Computed values

NbPt in P4/mmm by PET-OMat-S (machine-learned potential) => frequency of the lowest Γ-point optical mode (negative values denote imaginary frequencies) 132.8 cm-1